First-principles data

With PET-OMAD-S (machine-learned potential), we obtain for Al$_{2}$AsInP$_{2}$ [Cm] an E$_{form}$ of -0.4 eV/atom. With MACE-MPA-0 (machine-learned potential), we obtain for BrLaO$_{2}$Pb [I4mm] (-1% (001) biaxial strain) a strain energy per atom of 1.842 meV atom⁻¹ and an avg. in-plane stress (+ = tension) of -1.332 GPa. Calculations on Fe$_{7}$Mn [Fm$\bar{3}$m] with PBEsol+DMFT yield a highest long-lived on-site d-electron moment in the paramagnetic (PM) phase of 2.910 μB and a largest instantaneous d-shell moment m$_{inst}$ of 3.300 μB. With r²SCAN-L, we obtain for CuGa$_{5}$Y [P4/mmm] a V/N of 18 A^3/atom. With PBEsol, we obtain for LiAl2TaO6 [Pnnm] a direction-averaged hole mass m$_{h}$ (harmonic mean) of 1.674 m₀, a Hill-averaged shear modulus G$_{H}$ of 106.6 GPa, a VRH Young's modulus of 268.1 GPa, a Poisson's ratio (Hill) of 0.257 and a speed of sound (longitudinal, polycrystalline) of 7.553 km/s. Calculations on Nb$_{2}$Si$_{2}$Ti [P4/mbm] with WC (remark: doubtful: it includes the strain energy of another functional's geometry) yield an E$_{form}$ of -0.8 eV/atom. Calculations on Nb$_{3}$Ta$_{4}$ [R$\bar{3}$m] with mBEEF yield a density of states within about 0.2 eV of the Fermi energy of 1.351 states/eV per atom. With DD-r²SCANH+SOC, we obtain for F$_{4}$La$_{4}$S$_{3}$Se [Fmm2] a computed energy band gap of 3.0 eV. With DD-RSH-CAM, we obtain for K$_{2}$SSb$_{2}$SeTe$_{2}$ [P1] a computed minimum direct energy gap of 1.968 eV. Calculations on Ag$_{2}$O$_{4}$PbZn [I$\bar{4}$] with PBEsol yield a frequency of the lowest Γ-point optical mode (negative values denote imaginary frequencies) of 16.20 1/cm. With PET-OMat-S (machine-learned potential), we obtain for CoGeRe [P6$_{3}$/mmc] a V/N of 13 A^3/atom. With PBEsol, we obtain for AlHf$_{2}$Ti [P4/mmm] (fixed HgHf$_{2}$Ti cell) (remark: without LO-TO splitting) a maximum zone-center phonon frequency (no LO-TO splitting) of 258 1/cm. Calculations on NbV$_{3}$ [P4/mmm] with PBEsol (remark: without LO-TO splitting) yield a maximum zone-center phonon frequency (no LO-TO splitting) of 269 1/cm. Calculations on Be$_{2}$BiLi$_{2}$P [P4mm] with PET-OMat-S (machine-learned potential) yield a K$_{0}$ of 49 GPa. With HSE06, we obtain for Ti5Si [Cmmm] a V/N of 16 A^3/atom. With PET-OMAD-S (machine-learned potential), we obtain for ordered Al$_{0.5}$Ga$_{1.5}$O$_{3}$ [Cm] a V/N of 10 A^3/atom. With r²SCAN+SOC, we obtain for BaGa$_{3}$Sr$_{2}$ [P$\bar{1}$] a computed energy band gap of 0.0 eV. With r²SCAN, we obtain for Zr4Rh4AsP3 [P-43m] a static relative permittivity of 21. With rSCAN, we obtain for VMo [Pm-3m] an E$_{form}$ of -0.1 eV/atom. Calculations on As$_{4}$HgMgSi$_{2}$ [I$\bar{4}$] with r²SCAN yield a direction-averaged hole mass m$_{h}$ (harmonic mean) of 0.230 m₀. Calculations on Pt$_{8}$Ta [I4/mmm] (uniaxially strained by -1.6% along [100]) with r²SCAN (remark: without LO-TO splitting) yield a maximum zone-center phonon frequency (no LO-TO splitting) of 183 1/cm. With HSE03, we obtain for GaMn$_{6}$Si$_{3}$Sn$_{2}$ [Cmmm] (at a pressure of 16 GPa) (remark: doubtful: the cell isn't fully relaxed) a computed energy band gap of 0.0 eV. Calculations on Ge$_{8}$PbSn$_{3}$ [P3m1] with GFN1-xTB (tight binding) yield a K$_{0}$ of 62 GPa. With MS-B86bl, we obtain for TiPt2 [I4/mmm] (on the lattice of HfPt2) a density of states within about 0.2 eV of the Fermi energy of 0.850 states/eV per atom and a ⟨v$_{F}$⟩ of 2.699 10⁵ m/s.